Simulation summary

crystal  symmetry  case  theory  remark  result
6H-perovskite Ir2MgBa3O9  -  -  r2SCAN meta-GGA  -  vib. free energy (50 K) 56 meV atom⁻¹; vib. free energy (100 K) 53 meV atom⁻¹; vib. free energy (200 K) 41 meV atom⁻¹; vib. free energy (298 K) 21 meV atom⁻¹; vib. free energy (600 K) -80 meV atom⁻¹; vib. free energy (1000 K) -270 meV atom⁻¹
RhAgF6  P2_1/c  -  r2SCAN meta-GGA  -  vib. free energy (50 K) 51 meV atom⁻¹; vib. free energy (100 K) 48 meV atom⁻¹; vib. free energy (200 K) 33 meV atom⁻¹; vib. free energy (298 K) 10 meV atom⁻¹; vib. free energy (600 K) -100 meV atom⁻¹; vib. free energy (1000 K) -303 meV atom⁻¹
ordered CdSn0.5Si0.5P2  I-4  -  r2SCAN meta-GGA  -  root-mean-square displacement of Cd along one axis at 298 K 0.113 Å; root-mean-square displacement of Sn along one axis at 298 K 0.090 Å; root-mean-square displacement of Si along one axis at 298 K 0.085 Å; root-mean-square displacement of P along one axis at 298 K 0.092 Å
ordered ZnTe0.5Se0.5  P-4m2  free holes  HSE06+SOC  -  maximum PF/τ at 300 K 5.5 ×10¹⁰ W/(m K² s); maximum PF/τ at 600 K 18 ×10¹⁰ W/(m K² s); maximum PF/τ at 900 K 40 ×10¹⁰ W/(m K² s)
V10SrO15  Cmce  -  r2SCAN+U  without LO-TO splitting  ω_max(Γ) 661 cm⁻¹
C15 Pt2La  -  -  r2SCAN meta-GGA  -  (1/ρ)(dρ/dT) at 300 K 0.34 % per K; ρ(77 K) 6.0 μΩ-cm; 300 K resistivity of a 8 nm line along the most conductive of the three axes 51 μΩ-cm; current-weighted carrier mean free path ℓ (300 K) 9.7 nm; Drude relaxation time at 300 K 18 fs; electronic thermal conductivity LσT at 300 K (Wiedemann–Franz) 26 W m-1 K-1
Cd2GeSiP4  I-4  -  r2SCAN meta-GGA  -  ε_∞ 10.2; ionic permittivity 2.48; n 3.19; birefringence Δn 0.011; electronic zero-frequency reflectivity R(0) 0.274; α_e 31.5 Å³ per formula unit
beta-MoGe2  I4/mmm  -  r2SCAN+SOC  The undoped crystal's own electrons and holes change the coefficient by 10 μV/K or more up to 10²⁰ per cm³ at 300 K, up to 10²¹ at 600 K and up to 10²¹ at 900 K, and the second set's often at heavier doping and lower temperature too. Those values, of which some even have their sign reversed, hang on the overlap, and on giving electrons and holes the same relaxation time. HSE06 gives these bands no gap  intrinsic carrier concentration n_i at T = 300 K 7e+20 cm⁻³; intrinsic carrier concentration n_i at T = 600 K 7.7e+20 cm⁻³; intrinsic carrier concentration n_i at T = 900 K 9.2e+20 cm⁻³
RuBa3NaO6  R-3c  temperature: 600 K  r2SCAN meta-GGA  -  heat-carrier mean free path (median) 18 nm; median velocity of the phonons responsible for heat conduction 2.6 km s⁻¹; median τ of heat-carrying phonons 6.2 ps
Sn4SrTe5  Immm  free carriers (electrons)  r2SCAN+SOC  The undoped crystal's own electrons and holes change the coefficient by 10 μV/K or more up to 10¹⁸ per cm³ at 600 K and up to 10¹⁹ at 900 K, and the second set's often at heavier doping and lower temperature too. Those values hang on the gap, and on giving electrons and holes the same relaxation time. r2SCAN usually makes a gap too narrow. HSE06 gives these bands a gap of 0.48 eV  thermoelectric power at 300 K and a carrier density of 1e+18 cm⁻³ -335 μV K⁻¹; thermoelectric power at 300 K and a carrier density of 1e+19 cm⁻³ -189 μV K⁻¹; thermoelectric power at 300 K and a carrier density of 1e+20 cm⁻³ -96 μV K⁻¹; thermoelectric power at 300 K and a carrier density of 1e+21 cm⁻³ -41 μV K⁻¹
VCuO3F  P-1  -  r2SCAN meta-GGA  -  theoretical smallest direct gap 1.47 eV
olivine-type Mg2GeSe4  -  temperature: 300 K  r2SCAN meta-GGA  -  lattice thermal conductivity along the a axis 1.9 W m-1 K-1; lattice thermal conductivity along the b axis 2.6 W m-1 K-1; κ_L,c 3.7 W m-1 K-1